DFT results

| crystal | space group | functional | specific surface energy [J m⁻²] |
|---|---|---|---|
| MoRbSbO6(121) | Ima2, #46 | r2SCAN meta-GGA | 0.89 |